Simulation summary

crystal & symmetry & lab value & functional & ΔE$_f$ [eV atom⁻¹] \\
\hline
Zn$_2$TiO$_4$ & #24 & Zn2TiO4 (Fd-3m): formation enthalpy = -393.1 kcal/mol (298 K) & DFT (r2SCAN) & -2.34 \\
KAuPo & #119 & - & r2SCAN+rVV10 & -0.45 \\
LaB$_3$C$_3$ & #51 & - & DFT (r2SCAN) & -0.30 \\
VCrSi$_4$ & #65 & - & DFT (r2SCAN) & -0.32 \\
AsTeI & #156 & - & optB86b-vdW & -0.12 \\
Ag$_3$O$_2$ & #166 & - & DFT (r2SCAN) & -0.04 \\
Mo$_3$SiP$_2$ & #189 & - & DFT (r2SCAN) & -0.57 \\
BaPbBiSb & #47 & - & r2SCAN+rVV10 & -0.55 \\
Lu3ScPd4 & Im-3m & - & DFT-PBEsol & -0.90 \\
ordered MnSe$_{0.8}$S$_{0.2}$ & #166 & - & r2SCAN+rVV10 & -0.94 \\
Pb$_2$OSe & #11 & - & r2SCAN+rVV10 & -0.88 \\
Zr$_3$Hg & #221 & - & DFT (r2SCAN) & -0.15 \\
Cs$_2$HfSeS$_2$ & #63 & - & r2SCAN+rVV10 & -1.75 \\
BaNiSn$_3$ & #221 & - & r2SCAN+rVV10 & -0.24 \\
W3Se4S2 & P-6m2 & - & rev-vdW-DF2 & -0.63 \\
KZr$_2$Te$_3$ & #187 & - & DFT (r2SCAN) & -1.06 \\